First-principles data

r²SCAN with independent particles and G0W0's gap, at long wavelengths gives O5 Sb2 [No. 15] (gap: G0W0, wavelength: 589, thickness: 500) a static refractive index in the independent-particle approximation of 1.99 and an IPA birefringence Δn(0) in the static limit of 0.064. When it is measured, the refractive index is 2 (at 589 nm).
PBEsol+DMFT at 600 K with a fixed double counting gives Cu1 Li2 N2 Ni1 Sr1 [No. 38] a share of the density of states projected onto magnetic ions at the poorer gap edge in dynamical mean-field theory (0 if there is no gap or a wide band sets it) of 0.00 %.
r²SCAN+rVV10 predicts that As3 Cr2 In1 [No. 36] has a site magnetic moment (max.) of 3.04 Bohr magnetons, a net magnetization of 0.00 T, a Fermi-level spin polarization magnitude of 0.00 % and a min(E_non-FM) − EFM of -9 meV per magnetic atom.
r²SCAN+rVV10 predicts that Cu1 Mn1 O1 Se1 [No. 7] has a D_calc of 5.55 g/cm3, a decomposition energy (negative if stable) of 63 meV per atom, a cohesion energy of 4.35 eV/atom and a density of states at the Fermi level of 0.30 per eV per atom.